DFT results

[r2SCAN molecular dynamics] initially bare Al(111), then modified (added Br: 3.6 per nm²), recoil ejection of AlBr from the surface, kick along the outward normal to the group AlBr as a whole with ligands that it shared with its neighbours, which has 9 Al-Al and 1 Br-Al bonds to the surface and whose Al lies 2.66 Å below the highest atom, 0.83 nm² cell at 0 K, one trajectory after a recoil of 3.212 eV: peak restoring force on the AlBr group = 1.38 eV/Å, upward displacement of the AlBr at maximum restoring force = 1.96 Å, outgoing polar angle θ_out of AlBr at the point of escape = 23 degrees, translational kinetic energy of AlBr parallel to the surface at the moment of escape = 0.02 eV, internal (rotational + vibrational) kinetic energy of the ejected AlBr as it comes clear = 0.13 eV, slab kinetic energy as AlBr clears the surface = 0.31 eV